Calculated properties

When an O atom (bonded to 2 In and 2 Zn; to 2 In and 1 Zn without the defect; 3.68 Å from the defect) at interstitial H (charge -1; as a hydroxyl; nearest metals Ga at 2.3 Å, Zn at 2.4 Å, Zn at 2.7 Å, Ga at 2.8 Å and In at 2.9 Å) in low-density a-InGaZnO4 (ρ = 5.53 g/cm³) is calculated with r²SCAN (remark: not checked against measurements; a learned potential made the glass; metals trap two of the electrons, and in HSE06 such forms are almost never as stable as charge +1; without the cell's charged background, about 0.2 eV higher per unit of positive charge; with the core hole its sign may differ), the initial-state O 1s core-level binding energy shift relative to the O average in the defect-free film is 0.34 eV and the initial-state O 1s core-level binding energy shift relative to the same atom in the defect-free structure is 0.75 eV.